HfZr<sub>2</sub>N<sub>3</sub> (space group P-6m2), V<sub>Zr</sub><sup>0</sup> (site 2 of 3), 48-atom host supercell, chemical potentials taken from the elemental phases
functional: PET-OMAD-S (machine-learned potential)
formation energy: 5.27 eV

CaPdIn<sub>5</sub> (space group P4/mmm), V<sub>Ca</sub><sup>0</sup>, 28-atom host supercell, chemical potentials taken from the elemental phases
functional: r2SCAN
remark: doubtful
formation energy: 2.00 eV

Ti2SiAs3 (space group P-4m2), neutral As-on-Si antisite, 48-atom cell, from the pure elements
functional: optB88-vdW
remark: doubtful: it includes the strain energy of another functional's geometry
formation energy: 0.39 eV

La<sub>5</sub>Co<sub>2</sub>Ge (space group Fmmm), Ge<sub>Co</sub><sup>0</sup>, 32-atom host supercell, chemical potentials taken from the elemental phases
functional: r2SCAN
formation energy: -2.46 eV